crystal; system; functional; remark; result
polar orthorhombic (space group No. 29) HfO2 co-substituted with Y (3.12% of cation sites) and Gd (3.12% of cation sites) plus compensating O-site vacancies (1.56% of O sites); no applied stress, random alloy modelled by one Hf30YGdO63 SQS, single-domain, axis convention: 1 the longest axis, 3 parallel to P on the fluorite-referenced branch; r²SCAN+rVV10; -; "clamped-ion piezoelectric constant e33 0.58 C/m2; internal-strain contribution to the piezoelectric constant e33 -1.98 C/m2; unrelaxed-ion elastic constant C33 442 GPa"
reaction C2H5* + O* → CH3CH* + OH* on the Ir(211) surface; -; RPBE//rev-vdW-DF2; not checked against measurements; energy change of the surface reaction, each species adsorbed on its own -0.25 eV